DFT results

When NbSi4C5 [I-4m2] (+1% uniaxial strain along [001], other dimensions held) is calculated with DFT-PBE, the electronic density of states near the Fermi level (within about 0.2 eV) is 0.313 states/eV per atom, the total energy per atom referenced to zero strain is 1.152 meV atom⁻¹ and the uniaxial stress (+ tensile, − compressive) is 3.479 GPa.

When TiNbGa₂ [Pmmm] (-2.25% biaxial strain in (001), no Poisson relaxation) is calculated with DFT (LDA), the electronic density of states near the Fermi level (within about 0.2 eV) is 0.460 states/eV per atom, the mean Fermi speed is 4.969 10⁵ m/s, the total energy per atom referenced to zero strain is 19.68 meV atom⁻¹ and the mean in-plane normal stress in the tension-positive convention is -9.281 GPa.

When LaPt2Si2 [P4/nmm] is calculated with DFT-PBE, the electronic density of states near the Fermi level (within about 0.2 eV) is 0.524 states/eV per atom.

When WGeSi [I4mm] (biaxially strained by +1.5% in the (001) plane) is calculated with SCAN, the electronic density of states near the Fermi level (within about 0.2 eV) is 0.094 states/eV per atom.

When Bi₂FeAlO₆ [I4/m] is calculated with DFT-PBEsol, the electronic density of states near the Fermi level (within about 0.2 eV) is 0.477 states/eV per atom, the spin polarization near the Fermi level is -97.90 % and the max. atomic spin moment ms is 0.864 μ_B.

We ran PW91 on NiFe [Pm3̄m] (under 7.5 GPa) and found that its electronic density of states near the Fermi level (within about 0.2 eV) is 1.513 states/eV per atom, its spin polarization near the Fermi level is -81.26 % and its max. atomic spin moment ms is 2.740 μ_B. In the lab, Fe0.5Ni0.5 (alloy, Fm-3m) at ambient pressure shows an ordered moment of 2.6 μB (for Fe, neutron diffraction and magnetometry).

We ran DFT-PBEsol on Pb3Si5 [C222] and found that its electronic density of states near the Fermi level (within about 0.2 eV) is 0.433 states/eV per atom.

We ran DFT-PBE on AgCu₂Sn [F4̄3m] and found that its electronic density of states near the Fermi level (within about 0.2 eV) is 0.223 states/eV per atom and its mean Fermi speed is 11.81 10⁵ m/s.

We ran rev-vdW-DF2 on TiSn₂Se₆ [R3̄] and found that its electronic density of states near the Fermi level (within about 0.2 eV) is 0.473 states/eV per atom.

When Mn6Ga2CN [P4/mmm] (-2.25% uniaxial strain along [001]) is calculated with DFT-PBE, the electronic density of states near the Fermi level (within about 0.2 eV) is 0.749 states/eV per atom, the spin polarization near the Fermi level is -37.66 %, the max. atomic spin moment ms is 1.311 μ_B, the total energy per atom referenced to zero strain is 7.516 meV atom⁻¹ and the uniaxial stress (+ tensile, − compressive) is -10.12 GPa.

We ran LDA+SOC on TaTiC₂ [P4/mmm] (under 10 GPa) and found that its electronic density of states near the Fermi level (within about 0.2 eV) is 0.295 states/eV per atom and its mean Fermi speed is 6.884 10⁵ m/s.

When MnCoNiGe [F4̄3m] is calculated with DFT-PBEsol, the electronic density of states near the Fermi level (within about 0.2 eV) is 0.933 states/eV per atom, the mean Fermi speed is 2.899 10⁵ m/s, the spin polarization near the Fermi level is -44.78 % and the max. atomic spin moment ms is 3.195 μ_B.

We ran DFT-PBEsol on TaCoNiSi₂ [I4̄m2] (constrained to the HfCoNiSi₂ lattice) and found that its electronic density of states near the Fermi level (within about 0.2 eV) is 0.634 states/eV per atom, its spin polarization near the Fermi level is -9.45 % and its max. atomic spin moment ms is 0.482 μ_B.

When MnNi₂Au [Pmm2] is calculated with LDA (VWN), the electronic density of states near the Fermi level (within about 0.2 eV) is 0.987 states/eV per atom, the mean Fermi speed is 2.332 10⁵ m/s, the spin polarization near the Fermi level is -42.78 % and the max. atomic spin moment ms is 3.394 μ_B.

We ran AM05 on SnGe₉ [R3m] (under uniaxial strain of -3.6% in the [11̄00] direction) (remark: doubtful: the k-mesh, or the interpolation on it, may be too coarse) and found that its electronic density of states near the Fermi level (within about 0.2 eV) is 0.055 states/eV per atom.

When α-Zr [P63/mmc] is calculated with DFT-r2SCAN, the electronic density of states near the Fermi level (within about 0.2 eV) is 0.844 states/eV per atom and the mean Fermi speed is 3.418 10⁵ m/s.